DFT results

At the r²SCAN+D4 level, B1 CdTe shows a density of electronic states g(E) within roughly 0.2 eV on either side of the Fermi level of 0.342 states/eV per atom and an average vF of 5.013 10⁵ m/s. At the WC level, ZrGa2-type TiAl2 (+1.5% uniaxial strain parallel to [001]) shows a density of electronic states g(E) within roughly 0.2 eV on either side of the Fermi level of 0.441 states/eV per atom. At the PBE+SOC level, Al1 Zn1 (space group Cmmm) shows a density of electronic states g(E) within roughly 0.2 eV on either side of the Fermi level of 0.368 states/eV per atom and an average vF of 13.43 10⁵ m/s. At the MS2 level, Bi1 Ga1 In2 P2 (space group P3m1) (-1.5% (0001) biaxial strain) shows a density of electronic states g(E) within roughly 0.2 eV on either side of the Fermi level of 0.030 states/eV per atom. At the PBE level, a sheet of FeBiSbTe4 shows a density of electronic states g(E) within roughly 0.2 eV on either side of the Fermi level of 0.580 states/eV per atom, a spin polarisation near the Fermi level of -57.56 % and a maximum local spin moment of 3.300 μB. At the PBEsol level, FeCu2 (space group Fm-3m) shows a density of electronic states g(E) within roughly 0.2 eV on either side of the Fermi level of 0.884 states/eV per atom, a spin polarisation near the Fermi level of -62.03 % and a maximum local spin moment of 2.649 μB. According to PBEsol, Nb1 Si4 Ti1 (space group Amm2) has a density of electronic states g(E) within roughly 0.2 eV on either side of the Fermi level of 0.416 states/eV per atom. According to LDA, Na3 Pb2 (space group C2/m) (+1.5% shear deformation between [001] and [010]) (remark: doubtful) has a density of electronic states g(E) within roughly 0.2 eV on either side of the Fermi level of 0.303 states/eV per atom. According to WC, Ag3 In1 (space group P-3m1) (remark: doubtful) has a density of electronic states g(E) within roughly 0.2 eV on either side of the Fermi level of 0.270 states/eV per atom and an average vF of 11.71 10⁵ m/s. At the r²SCAN+D3(BJ) level, Ca1 Hg1 Li4 Sn2 (space group R-3m) shows a density of electronic states g(E) within roughly 0.2 eV on either side of the Fermi level of 0.315 states/eV per atom. According to PW91, PtNi3SiGe3 (space group Pm) (+3% shear strain between [100] and [010]) has a density of electronic states g(E) within roughly 0.2 eV on either side of the Fermi level of 0.352 states/eV per atom. According to r2SCAN, SbVAs2F2 (space group P-6m2) has a density of electronic states g(E) within roughly 0.2 eV on either side of the Fermi level of 0.326 states/eV per atom. According to PBEsol+SOC, rock-salt LaAs (space group Fm-3m) (-1% biaxial strain in the (001) plane) (remark: doubtful) has a density of electronic states g(E) within roughly 0.2 eV on either side of the Fermi level of 0.118 states/eV per atom. According to LDA, S5 Ta1 V1 (space group Pm) (1.5 GPa) has a density of electronic states g(E) within roughly 0.2 eV on either side of the Fermi level of 0.475 states/eV per atom. According to PBE+SOC, Hf1 S4 Sn1 (space group P-4m2) (6 GPa) has a density of electronic states g(E) within roughly 0.2 eV on either side of the Fermi level of 0.089 states/eV per atom. According to revTPSS, ordered Sn0.125Ge0.875 (space group R3m) has a density of electronic states g(E) within roughly 0.2 eV on either side of the Fermi level of 0.048 states/eV per atom. According to r²SCAN+rVV10, ordered CdS0.5Se0.25Te0.25 (space group Pmm2) (3 GPa) has a density of electronic states g(E) within roughly 0.2 eV on either side of the Fermi level of 0.134 states/eV per atom. According to PBE, Mn1 O1 (space group P4_2/mmc) (in the unit cell of CuO) has a density of electronic states g(E) within roughly 0.2 eV on either side of the Fermi level of 0.555 states/eV per atom, an average vF of 2.809 10⁵ m/s, a spin polarisation near the Fermi level of 4.61 % and a maximum local spin moment of 2.889 μB. Experimentally, unstrained Mn1 O1 (Fm-3m) has an ordered moment of 4.8 μB (for Mn). At the PBEsol level, O1 Sn2 (space group I4_1/amd) shows a density of electronic states g(E) within roughly 0.2 eV on either side of the Fermi level of 0.256 states/eV per atom. According to PBE, ordered Hf0.4Zr0.4Ti0.2N (space group I4mm) has a density of electronic states g(E) within roughly 0.2 eV on either side of the Fermi level of 0.352 states/eV per atom. At the WC level, A15 Ta3Ge (space group Pm-3n) shows a density of electronic states g(E) within roughly 0.2 eV on either side of the Fermi level of 1.093 states/eV per atom. According to LDA (VWN), S2 V1 (space group R-3m) has a density of electronic states g(E) within roughly 0.2 eV on either side of the Fermi level of 0.721 states/eV per atom and an average vF of 3.143 10⁵ m/s. At the revPBE level, IrAl3 (space group Pm-3m) shows a density of electronic states g(E) within roughly 0.2 eV on either side of the Fermi level of 0.268 states/eV per atom. According to PBE, Co1 Cu1 Pt1 (space group P3m1) has a density of electronic states g(E) within roughly 0.2 eV on either side of the Fermi level of 0.902 states/eV per atom, an average vF of 3.763 10⁵ m/s, a spin polarisation near the Fermi level of -62.62 % and a maximum local spin moment of 1.837 μB.